Computed values

Cs3Sb2Br9 (space group P-3m1), (0001) surface by r2SCAN+rVV10 → surface energy 0.1 J m⁻²
tetragonal Mn₂PrSi₂ (space group I4/mmm, #139), (103)-oriented surface by r²SCAN → surface energy 1.2 J m⁻²
orthorhombic VCr₂Mn₂CuS₈ (space group Imm2, #44), (001)-oriented surface by r²SCAN → surface energy 0.5 J m⁻²
Rh2O3(II)-type gallium(III) oxide, (210)-oriented surface by r²SCAN → surface energy 1.2 J m⁻²
tetragonal Al₄Fe₅ (space group I4/mmm, #139), (301)-oriented surface by r²SCAN → surface energy 1.7 J m⁻²
monoclinic MoZrO₅ (space group C2/c, #15), (100)-oriented surface by r²SCAN → surface energy 0.5 J m⁻²
rhombohedral Co₁₅Mn₂Sm₂ (space group R3̄m, #166), (112̄0)-oriented surface by r²SCAN → surface energy 2.1 J m⁻²
BiGeTe3 (space group P-31m), (0001) surface by r2SCAN+rVV10 → surface energy 0.1 J m⁻²
orthorhombic PtPdMn (space group Pnma, #62), (100)-oriented surface by r²SCAN → surface energy 1.8 J m⁻²
Pt2Al3Si (space group Pmma), (011) surface by r²SCAN → surface energy 1.3 J m⁻²
orthorhombic Mn₃Cs₂S₄ (space group Ibam, #72), (001)-oriented surface by r²SCAN → surface energy 0.3 J m⁻²
rhombohedral Sc₂Sr₃O₆ (space group R3̄c, #167), (101̄1)-oriented surface by r²SCAN (remark: may be polar) → surface energy 1.3 J m⁻²
tetragonal Mn₂MgCa₂O₂N₂ (space group I4/mmm, #139), (110)-oriented surface by r²SCAN (remark: perhaps lowered by a distortion) → surface energy 1.6 J m⁻²
hexagonal MnTiGe (space group P6̄2m, #189), (0001)-oriented surface, no spin by PBEsol → surface energy 2.7 J m⁻²
tetragonal IrCr₂O₆ (space group P4₂/mnm, #136), (210)-oriented surface by r²SCAN → surface energy 1.6 J m⁻²
orthorhombic GaPtIr₂Mn₄ (space group Imm2, #44), (114)-oriented surface by r²SCAN → surface energy 1.6 J m⁻²
Zr2GaC (space group P63/mmc), (0001) surface by r²SCAN → surface energy 1.9 J m⁻²
tetragonal Sn₁₂Fe₄MgCa₃ (space group P4₂/mmc, #131), (110)-oriented surface by r²SCAN → surface energy 0.7 J m⁻²
hexagonal LaLiGe (space group P6₃mc, #186), (112̄4)-oriented surface by r²SCAN → surface energy 1.0 J m⁻²
tetragonal CdBaO₂ (space group I4̄2d, #122), (103)-oriented surface by r²SCAN → surface energy 0.7 J m⁻²
tetragonal Co₂BaN₂ (space group I4/mcm, #140), (001)-oriented surface by r²SCAN → surface energy 0.8 J m⁻²
tetragonal MoSi (space group P4/nmm, #129), (001)-oriented surface by r²SCAN → surface energy 2.3 J m⁻²
orthorhombic Sn₄CrNb (space group F222, #22), (011)-oriented surface by PBEsol → surface energy 1.1 J m⁻²
rhombohedral Fe₄MnNb₂Zr (space group R3m, #160), (022̄1)-oriented surface by r²SCAN → surface energy 2.4 J m⁻²